GeBi₂Te₄, 2D sheet, -1% uniaxial strain along the shortest lattice vector
functional: SCAN
remark: doubtful
valence band maximum below the vacuum level: 4.8 eV

BiSb₃Se₆, 2D sheet
functional: HSE06@PBE
valence band maximum below the vacuum level: 5.7 eV

germanium(IV) selenide (GeSe₂), 2D sheet
functional: HSE06
valence band maximum below the vacuum level: 6.1 eV

InScSTe₂, 2D sheet, -2% equibiaxial in-plane strain
functional: LAK
remark: doubtful
valence band maximum below the vacuum level: 5.1 eV

In₃Al₂GaSe₆, 2D sheet, using the In₃Al₂GaS₆ cell parameters
functional: LDA
remark: doubtful
valence band maximum below the vacuum level: 5.7 eV

MoSSe, 2D sheet, in-plane uniaxial ε = -0.8%, ⊥ shortest lattice translation
functional: LDA
remark: doubtful
valence band maximum below the vacuum level: 6.2 eV

molybdenum(IV) telluride (MoTe₂), 2D sheet
functional: PBEsol
valence band maximum below the vacuum level: 4.9 eV

BaSnO₂, 2D sheet
functional: PBEsol
remark: doubtful
valence band maximum below the vacuum level: 4.2 eV

ordered Zr₀.₅Ti₀.₅Se₂, 2D sheet, +2% equibiaxial in-plane strain
functional: rSCAN
valence band maximum below the vacuum level: 5.6 eV

WMoSe4, sheet, -1% biaxial strain in its plane
functional: PW91
valence band maximum below the vacuum level: 5.2 eV

indium monobromide (InBr), 2D sheet
functional: PBE
valence band maximum below the vacuum level: 5.0 eV

indium(II) sulfide (InS), 2D sheet, in-plane uniaxial ε = -0.75%, ⊥ shortest lattice translation
functional: PBEsol
valence band maximum below the vacuum level: 6.4 eV

ordered Mg₀.₅Hg₀.₅Br₂, 2D sheet
functional: PBE
valence band maximum below the vacuum level: 6.9 eV

CrPSe4, sheet
functional: HSE06
valence band maximum below the vacuum level: 6.0 eV

SnSb₂Te₄, 2D sheet
functional: HSE06@PBE
valence band maximum below the vacuum level: 4.7 eV

ordered As₂Se₁.₅S₁.₅, 2D sheet, +4% uniaxial strain along the shortest lattice vector
functional: PBE0@PBE
remark: doubtful
valence band maximum below the vacuum level: 6.3 eV

BiAsSe₂Te, 2D sheet
functional: PBE
remark: doubtful
valence band maximum below the vacuum level: 5.9 eV

ordered Hf₀.₄Zr₀.₂Ti₀.₄S₂, 2D sheet, in-plane uniaxial ε = +1%, ⊥ shortest lattice translation
functional: HSE06
valence band maximum below the vacuum level: 6.6 eV

NiCl2, sheet
functional: rVV10
valence band maximum below the vacuum level: 6.8 eV

molybdenum(IV) sulfide (MoS₂), 2D sheet, +1.6% equibiaxial in-plane strain
functional: PBE
valence band maximum below the vacuum level: 5.7 eV

LiScCl₄, 2D sheet
functional: r2SCAN
valence band maximum below the vacuum level: 8.3 eV

Pt4Tl2Bi3Cl3, sheet
functional: RPBE
remark: doubtful
valence band maximum below the vacuum level: 4.9 eV

vanadium(IV) selenide (VSe₂), 2D sheet, using the NbSe₂ cell parameters
functional: PBE
valence band maximum below the vacuum level: 5.6 eV

ordered SnS₀.₅Se₀.₅, 2D sheet, +1.2% uniaxial strain along the shortest lattice vector
functional: HSE06@PBE
valence band maximum below the vacuum level: 4.5 eV

Zr₃SSe₅, 2D sheet
functional: RPBE
valence band maximum below the vacuum level: 5.6 eV

gallium monotelluride (GaTe), 2D sheet
functional: PBEsol
valence band maximum below the vacuum level: 5.4 eV

ordered Bi₂Se₀.₅Te₂.₅, 2D sheet
functional: PBE
remark: doubtful: the k-points may have missed a band edge, or a crossing of bands
valence band maximum below the vacuum level: 5.4 eV

bismuth trisulfide (Bi₂S₃), 2D sheet, +3% uniaxial strain along the shortest lattice vector
functional: HSE06@PBE
valence band maximum below the vacuum level: 6.9 eV

thallium gallium ditelluride (TlGaTe₂), 2D sheet
functional: r2SCAN
remark: doubtful
valence band maximum below the vacuum level: 4.8 eV

MoSeTe, 2D sheet, -2.4% equibiaxial in-plane strain
functional: PBEsol
remark: doubtful
valence band maximum below the vacuum level: 5.5 eV

ordered SnS₁.₅Se₀.₅, 2D sheet, +3% equibiaxial in-plane strain
functional: HSE06@PBE
remark: doubtful
valence band maximum below the vacuum level: 7.0 eV

Ba₅SnO₆, 2D sheet
functional: HSE06@PBE
remark: doubtful
valence band maximum below the vacuum level: 2.3 eV